Calculations on Ca2RhIrSn4 in Amm2 with r2SCAN yield a real permittivity ε′ at 633 nm of 2.2 and a dielectric loss factor ε″ at 633 nm wavelength of 14.
Calculations on Sr2Cu4SnSb3 in P-4m2 with r2SCAN yield a real permittivity ε′ at 633 nm of 7.2 and a dielectric loss factor ε″ at 633 nm wavelength of 6.4.
Calculations on Y2Pt3AgSi4 in P-4m2 with r2SCAN yield a real permittivity ε′ at 633 nm of -2.9 and a dielectric loss factor ε″ at 633 nm wavelength of 11.
Calculations on AgAu4Zn15 in P4/mmm with r2SCAN yield a real permittivity ε′ at 633 nm of -29 and a dielectric loss factor ε″ at 633 nm wavelength of 16.
Calculations on CaNiGa in Pnma with r2SCAN yield a real permittivity ε′ at 633 nm of -4.9 and a dielectric loss factor ε″ at 633 nm wavelength of 12.
Calculations on HgMnF2 in R-3m with r²SCAN+U+rVV10 yield a real permittivity ε′ at 633 nm of 2.3 and a dielectric loss factor ε″ at 633 nm wavelength of 11.
With r2SCAN, we obtain for In5Ga2 in P4/mbm a real permittivity ε′ at 633 nm of -46 and a dielectric loss factor ε″ at 633 nm wavelength of 14.
With r2SCAN, we obtain for Co2Pd in I4/mmm a real permittivity ε′ at 633 nm of -13 and a dielectric loss factor ε″ at 633 nm wavelength of 22.
Calculations on CaZn5 in P6/mmm with r2SCAN yield a real permittivity ε′ at 633 nm of -0.28 and a dielectric loss factor ε″ at 633 nm wavelength of 27.
Calculations on Ca2AuZn2As3 in P63/mmc with r2SCAN yield a real permittivity ε′ at 633 nm of 16 and a dielectric loss factor ε″ at 633 nm wavelength of 2.9.
With r2SCAN, we obtain for Np2Co2In in P4/mbm a real permittivity ε′ at 633 nm of -2.1 and a dielectric loss factor ε″ at 633 nm wavelength of 23.
With r2SCAN, we obtain for Zn in R-3m a real permittivity ε′ at 633 nm of -9.5 and a dielectric loss factor ε″ at 633 nm wavelength of 53.
With r2SCAN, we obtain for SrCu2Au4 in I4/mmm a real permittivity ε′ at 633 nm of -12 and a dielectric loss factor ε″ at 633 nm wavelength of 13.
Calculations on Eu3Ga2 in C2/c with r2SCAN yield a real permittivity ε′ at 633 nm of -2.7 and a dielectric loss factor ε″ at 633 nm wavelength of 15.
With r2SCAN, we obtain for orthorhombic MnP a real permittivity ε′ at 633 nm of 7.2 and a dielectric loss factor ε″ at 633 nm wavelength of 20.
Calculations on Ca2AuIn3 in Pmm2 with r2SCAN yield a real permittivity ε′ at 633 nm of -8.9 and a dielectric loss factor ε″ at 633 nm wavelength of 22.